Simulation summary

Compound, Symmetry, System, Functional, Remark, Result
CuAu-I ordered In₀.₅Ga₀.₅As, P4̄m2, "V(In) center, an ordered alloy, in its lowest form at each charge", DD-r2SCAN, not checked against measurements, "lowest principal value of the elastic dipole (positive if it expands the crystal) (charge -2, Fermi level at the valence band top) -18.0 eV; middle principal value of the elastic dipole (positive if it expands the crystal) (charge -2, Fermi level at the valence band top) -9.8 eV; highest principal value of the elastic dipole (positive if it expands the crystal) (charge -2, Fermi level at the valence band top) -3.4 eV"
C_N at the 180° domain wall parallel to (213̄0) in hexagonal wurtzite AlN, -, "an IDB* with a kink every 2½ cells, whose step moves those kinks, at -2% biaxial strain across the polar axis, charge -1, one defect per 81 Å² of wall", LDA on r2SCAN+rVV10 geometries, "not checked against measurements; uncorrected for its images' field, which can attract the wall", binding energy to the wall (positive if they attract) 0.010 eV; size of its energy difference between the two domains 0.000 eV